- In3STe2 (P-3m1): DFT (PBEsol) density of states within about 0.2 eV of the Fermi level 0.432 states/eV per atom, shear modulus (Hill average) 13.49 GPa, Young's modulus (Hill average) 37.18 GPa, elastic constant C11 70.82 GPa, elastic constant C12 43.54 GPa, elastic constant C13 42.56 GPa